| crystal | symmetry | system | functional | root-mean-square displacement of In along one axis at 298 K by r2SCAN [Å] |
|---|---|---|---|---|
| orthorhombic perovskite bismuth indate | #33 | - | r2SCAN, harmonic | 0.0717 |
| LaInS3 | #62 | element: In | r2SCAN+rVV10, harmonic | 0.09 |